First-principles data

Rb4U5O16Cl2 (P21/c, monoclinic); r2SCAN; Rb 4p electron count per atom (filled states): 6.0; Rb 4p-band center vs. VBM (occupied states): -9.14 eV; U 6d electron count per atom (filled states): 1.7; U 6d-band center vs. VBM (occupied states): -3.45 eV; U 5f electron count per atom (filled states): 2.5; U 5f-band center vs. VBM (occupied states): -2.07 eV
L13 Pt3Cu; r2SCAN; Pt 5d electron count per atom (filled states): 9.0; mean energy of the filled platinum 5d states measured from the Fermi level: -3.45 eV; Cu 3d electron count per atom (filled states): 9.8; mean energy of the filled copper 3d states measured from the Fermi level: -2.06 eV
La3GaSn2 (Pnma, orthorhombic); r2SCAN; La 5d electron count per atom (filled states): 2.1; mean energy of the filled lanthanum 5d states measured from the Fermi level: -1.57 eV; La 4f electron count per atom (filled states): 0.1; mean energy of the filled lanthanum 4f states measured from the Fermi level: -1.26 eV; Ga 4s electron count per atom (filled states): 1.1; mean energy of the filled gallium 4s states measured from the Fermi level: -6.42 eV
LaPdAl2 (Cmcm, orthorhombic); r2SCAN; La 5d electron count per atom (filled states): 2.1; mean energy of the filled lanthanum 5d states measured from the Fermi level: -1.90 eV; La 4f electron count per atom (filled states): 0.1; mean energy of the filled lanthanum 4f states measured from the Fermi level: -1.57 eV; Pd 4d electron count per atom (filled states): 9.3; mean energy of the filled palladium 4d states measured from the Fermi level: -3.63 eV
CsMnH3 (P63/mmc, hexagonal); r2SCAN; Cs 5p electron count per atom (filled states): 6.0; Cs 5p-band center vs. VBM (occupied states): -9.14 eV; Mn 3d electron count per atom (filled states): 5.4; Mn 3d-band center vs. VBM (occupied states): -2.69 eV; H 1s electron count per atom (filled states): 1.5; H 1s-band center vs. VBM (occupied states): -3.46 eV
Ti6Rh5Ga (Immm, orthorhombic); r2SCAN; Ti 3d electron count per atom (filled states): 2.8; mean energy of the filled titanium 3d states measured from the Fermi level: -2.23 eV; Rh 4d electron count per atom (filled states): 8.3; mean energy of the filled rhodium 4d states measured from the Fermi level: -3.32 eV; Ga 4s electron count per atom (filled states): 1.2; mean energy of the filled gallium 4s states measured from the Fermi level: -7.36 eV
FeAl2 (Fd-3m, cubic); r2SCAN; Fe 3d electron count per atom (filled states): 7.1; mean energy of the filled iron 3d states measured from the Fermi level: -2.28 eV; Al 3p electron count per atom (filled states): 2.2; mean energy of the filled aluminum 3p states measured from the Fermi level: -4.37 eV
Co3O5F (Pmn21, orthorhombic); r2SCAN+U; Co 3d electron count per atom (filled states): 7.0; mean energy of the filled cobalt 3d states measured from the Fermi level: -3.49 eV; O 2p electron count per atom (filled states): 4.8; mean energy of the filled oxygen 2p states measured from the Fermi level: -3.88 eV; F 2p electron count per atom (filled states): 5.6; mean energy of the filled fluorine 2p states measured from the Fermi level: -5.90 eV
C14H17FN2O2S (P21, monoclinic); r2SCAN+rVV10; C 2p electron count per atom (filled states): 2.8; C 2p-band center vs. VBM (occupied states): -4.98 eV; H 1s electron count per atom (filled states): 0.7; H 1s-band center vs. VBM (occupied states): -5.09 eV; O 2p electron count per atom (filled states): 4.7; O 2p-band center vs. VBM (occupied states): -3.23 eV
Lu2CuO4 (I4/mmm); r2SCAN+U; O 2p electron count per atom (filled states): 5.0; O 2p-band center vs. VBM (occupied states): -2.61 eV
Ti3W (Fm-3m, cubic); r2SCAN; Ti 3d electron count per atom (filled states): 2.9; mean energy of the filled titanium 3d states measured from the Fermi level: -1.31 eV; W 5d electron count per atom (filled states): 5.2; mean energy of the filled tungsten 5d states measured from the Fermi level: -1.60 eV
LaTe (P63/mmc); r2SCAN+rVV10; La 5d electron count per atom (filled states): 2.2; La 4f electron count per atom (filled states): 0.2; mean energy of the filled lanthanum 4f states measured from the Fermi level: -2.28 eV; Te 5s electron count per atom (filled states): 1.6; mean energy of the filled tellurium 5s states measured from the Fermi level: -12.11 eV; Te 5p electron count per atom (filled states): 4.4
C11H19Cl2NO3RuS2 (P-1, triclinic); r2SCAN+rVV10; C 2p electron count per atom (filled states): 2.8; C 2p-band center vs. VBM (occupied states): -5.82 eV; O 2p electron count per atom (filled states): 4.7; O 2p-band center vs. VBM (occupied states): -4.27 eV; S 3p electron count per atom (filled states): 2.5; S 3p-band center vs. VBM (occupied states): -6.49 eV
ScPd4Ga (C2/m, monoclinic); r2SCAN; Sc 3d electron count per atom (filled states): 1.7; mean energy of the filled scandium 3d states measured from the Fermi level: -2.86 eV; Pd 4d electron count per atom (filled states): 9.3; mean energy of the filled palladium 4d states measured from the Fermi level: -3.10 eV; Ga 4s electron count per atom (filled states): 1.2; mean energy of the filled gallium 4s states measured from the Fermi level: -7.21 eV
TbNiGe3 (Cmmm, orthorhombic); r2SCAN; Tb 5d electron count per atom (filled states): 2.3; mean energy of the filled terbium 5d states measured from the Fermi level: -2.92 eV; Ni 3d electron count per atom (filled states): 8.9; mean energy of the filled nickel 3d states measured from the Fermi level: -2.58 eV; Ge 4s electron count per atom (filled states): 1.4; mean energy of the filled germanium 4s states measured from the Fermi level: -9.18 eV
Sc6Zn2ON (Fm-3m, cubic); r2SCAN; N 2p electron count per atom (filled states): 4.2; mean energy of the filled nitrogen 2p states measured from the Fermi level: -4.59 eV
Y3Mg3AgGa2 (P-62m); r2SCAN; Ga 4p electron count per atom (filled states): 3.0; mean energy of the filled gallium 4p states measured from the Fermi level: -1.50 eV
BaZnSnS4 (Fdd2, orthorhombic); r2SCAN+rVV10; Sn 5p electron count per atom (filled states): 2.0; S 3p electron count per atom (filled states): 5.0; S 3p-band center vs. VBM (occupied states): -1.70 eV
Ba4Bi3 (I-43d); r2SCAN+rVV10; Ba 5p electron count per atom (filled states): 6.0; mean energy of the filled barium 5p states measured from the Fermi level: -13.35 eV; Bi 6s electron count per atom (filled states): 1.8; mean energy of the filled bismuth 6s states measured from the Fermi level: -9.38 eV; Bi 6p electron count per atom (filled states): 4.8; mean energy of the filled bismuth 6p states measured from the Fermi level: -0.80 eV
AcAu3Si (I4mm); r2SCAN; Si 3p electron count per atom (filled states): 3.1; mean energy of the filled silicon 3p states measured from the Fermi level: -3.81 eV
Sr5Si7 (P-62m, hexagonal); r2SCAN; Si 3p electron count per atom (filled states): 3.4; mean energy of the filled silicon 3p states measured from the Fermi level: -2.89 eV
AgAuI2Cl2 (C2/c, monoclinic); r2SCAN+rVV10; Cl 3p electron count per atom (filled states): 5.4; Cl 3p-band center vs. VBM (occupied states): -2.83 eV
Na2UNbO6 (P4mm); r2SCAN+U; U 6d electron count per atom (filled states): 1.7; U 6d-band center vs. VBM (occupied states): -4.09 eV; U 5f electron count per atom (filled states): 2.6; U 5f-band center vs. VBM (occupied states): -1.65 eV; Nb 4d electron count per atom (filled states): 2.6; Nb 4d-band center vs. VBM (occupied states): -4.44 eV
BaAuZnGa2 (I-4m2, tetragonal); r2SCAN; Ga 4s electron count per atom (filled states): 1.5; mean energy of the filled gallium 4s states measured from the Fermi level: -6.15 eV; Ga 4p electron count per atom (filled states): 2.8; mean energy of the filled gallium 4p states measured from the Fermi level: -2.49 eV
WNi8Pt3 (Pm, monoclinic); r2SCAN; W 5d electron count per atom (filled states): 5.0; mean energy of the filled tungsten 5d states measured from the Fermi level: -3.59 eV; Ni 3d electron count per atom (filled states): 8.8; mean energy of the filled nickel 3d states measured from the Fermi level: -2.11 eV; Pt 5d electron count per atom (filled states): 9.0; mean energy of the filled platinum 5d states measured from the Fermi level: -4.11 eV
Cu2ZnB2O6 (P21/c, monoclinic); r2SCAN+U; O 2p electron count per atom (filled states): 5.1; O 2p-band center vs. VBM (occupied states): -3.70 eV
VCrIrPt (Pmmm); r2SCAN; Pt 5d electron count per atom (filled states): 8.8; mean energy of the filled platinum 5d states measured from the Fermi level: -4.26 eV
V2Ni9As (P4/mmm, tetragonal); r2SCAN; V 3d electron count per atom (filled states): 3.9; mean energy of the filled vanadium 3d states measured from the Fermi level: -2.98 eV; Ni 3d electron count per atom (filled states): 8.8; mean energy of the filled nickel 3d states measured from the Fermi level: -2.45 eV; As 4s electron count per atom (filled states): 1.7; mean energy of the filled arsenic 4s states measured from the Fermi level: -12.69 eV
Hf2BiSb (P4mm, tetragonal); r2SCAN; Sb 5s electron count per atom (filled states): 1.6; mean energy of the filled antimony 5s states measured from the Fermi level: -9.25 eV; Sb 5p electron count per atom (filled states): 3.5; mean energy of the filled antimony 5p states measured from the Fermi level: -2.69 eV
Ni2Fe3Nb(PO4)6 (R3, rhombohedral); r2SCAN+U; P 3p electron count per atom (filled states): 1.0; P 3p-band center vs. VBM (occupied states): -5.20 eV; O 2p electron count per atom (filled states): 5.1; O 2p-band center vs. VBM (occupied states): -3.01 eV
ZnNiPdO4 (Imma, orthorhombic); r2SCAN+U; O 2p electron count per atom (filled states): 5.1; O 2p-band center vs. VBM (occupied states): -4.22 eV
Ba5O4 (I4/m); r2SCAN+rVV10; Ba 5p electron count per atom (filled states): 5.8; mean energy of the filled barium 5p states measured from the Fermi level: -13.95 eV; O 2p electron count per atom (filled states): 5.3; mean energy of the filled oxygen 2p states measured from the Fermi level: -3.81 eV